DFT results

r²SCAN gives tetragonal MgBeS2 [I-42d] a calculated gap's slope with the logarithm of the volume of 2.86 eV, a gap's slope with pressure of -37.9 meV per GPa and a calculated least direct gap's slope with the logarithm of the volume of 2.86 eV.
r²SCAN+U predicts that triclinic Cs12Cu5V6O24 [P-1] has a calculated gap's slope with the logarithm of the volume of 0.48 eV, a gap's slope with pressure of -23.1 meV per GPa and a calculated least direct gap's slope with the logarithm of the volume of 0.47 eV.